compound	system	method	remark	result
As–Se–S glass (27 at.% As, 43 at.% Se and 30 at.% S)	-	r²SCAN+rVV10	a learned potential made the glass	harmonic cV at 100 K 0.251 J g⁻¹ K⁻¹; harmonic cV at 150 K 0.305 J g⁻¹ K⁻¹; harmonic cV at 200 K 0.335 J g⁻¹ K⁻¹; harmonic cV at 250 K 0.353 J g⁻¹ K⁻¹; harmonic cV at 300 K 0.363 J g⁻¹ K⁻¹; harmonic cV at 400 K 0.374 J g⁻¹ K⁻¹
glassy Ni–Ta–P (54 at.% Ni, 40 at.% Ta and 6 at.% P)	-	DFT-r2SCAN	a learned potential made the glass; some cells are partly ordered; this method failed its lab check	thermal conductivity at 300 K 4.85 W/(m K); ke (T = 300 K) 4.32 W/(m K); lattice thermal conductivity κL at 300 K 0.53 W/(m K)
zirconium-oxygen glass (33.3 at.% Zr and 66.7 at.% O)	Zn interstitial	DFT-HSE06	this method failed its lab check; a learned potential made the glass	σ of ε(+2/+1) − E_VBM over sites 0.38 eV; σ of ε(+1/0) − E_VBM over sites 0.33 eV; σ of ε(+2/0) − E_VBM over sites 0.35 eV
Ti0.37Hf0.32Al0.31Ox glass	-	r²SCAN+rVV10	a learned potential made the glass; this method failed its lab check; its conductivities tend to be low	thermal conductivity at 600 K from Allen-Feldman theory 1.19 W/(m K)
Zr0.61Sr0.39Ox glass	-	r²SCAN+rVV10	a learned potential made the glass; this method failed its lab check; its conductivities tend to be low	thermal conductivity at 100 K from Allen-Feldman theory 0.435 W/(m K); thermal conductivity at 150 K from Allen-Feldman theory 0.579 W/(m K); thermal conductivity at 200 K from Allen-Feldman theory 0.677 W/(m K); thermal conductivity at 250 K from Allen-Feldman theory 0.743 W/(m K); thermal conductivity at 400 K from Allen-Feldman theory 0.843 W/(m K); thermal conductivity at 500 K from Allen-Feldman theory 0.873 W/(m K)
Sn–Sb–Te glass (12 at.% Sn, 52 at.% Sb and 36 at.% Te)	-	r²SCAN+rVV10	a learned potential made the glass; this method failed its lab check; its conductivities tend to be low	thermal conductivity at 100 K from Allen-Feldman theory 0.173 W/(m K); thermal conductivity at 150 K from Allen-Feldman theory 0.180 W/(m K); thermal conductivity at 200 K from Allen-Feldman theory 0.183 W/(m K); thermal conductivity at 250 K from Allen-Feldman theory 0.184 W/(m K); thermal conductivity at 400 K from Allen-Feldman theory 0.186 W/(m K); thermal conductivity at 500 K from Allen-Feldman theory 0.186 W/(m K)
Ge–Sb–Te glass (40 at.% Ge, 14 at.% Sb and 46 at.% Te)	-	r²SCAN+rVV10	a learned potential made the glass; its conductivities tend to be high	glass-limit thermal conductivity at 300 K from Cahill's formula 0.30 W/(m K); high-temperature amorphous limit of thermal conductivity (Cahill–Pohl) 0.30 W/(m K); longitudinal speed of sound 2.55 km s⁻¹; transverse sound speed cT 1.40 km s⁻¹
silicon-oxygen glass (33.3 at.% Si and 66.7 at.% O)	Si-site Ir	DFT-HSE06	this method failed its lab check; a learned potential made the glass; HSE06 spreads holes too much in silica	σ of ε(+1/0) − E_VBM over sites 0.34 eV; σ of ε(0/-1) − E_VBM over sites 0.07 eV; σ of ε(-1/-2) − E_VBM over sites 0.36 eV